{"formula": "tetragonal NaY2Al3Hf2O12", "sg": "I41/acd, No. 142", "case": "element: Al", "xc": "GIPAW in r2SCAN-L, on the structure from r2SCAN", "average ²⁷Al chemical shift [ppm]": 63, "Ω_max(²⁷Al) [ppm]": 11}